Simulation summary

tetragonal ordered HgSe0.5S0.5 [I-42d, tetragonal] by r2SCAN, with independent particles -> Im(ñ) of the film at 193 nm 1.23, n_film(193 nm) 1.88
CuCd2 [Fddd] by DFT (r2SCAN) -> E_form 0.01 eV atom⁻¹